spinel Ni3S4 by DFT-PBEsol → density of states within about 0.4 eV of the Fermi energy 0.612 states/eV per atom